| Formula | Space group | System | Method | Remark | Result |
|---|---|---|---|---|---|
| orthorhombic Ti2VWSi8 | C222, orthorhombic | -3% biaxial strain in the (001) plane | DFT-r2SCAN | doubtful | strain energy 35.55 meV/atom |
| WMoSe4 | P-6m2 | +2.4% biaxial strain in the (0001) plane | GFN1-xTB (tight binding) | - | strain energy 11.82 meV/atom; mean in-plane stress σ∥ (positive = tensile) 3.925 GPa |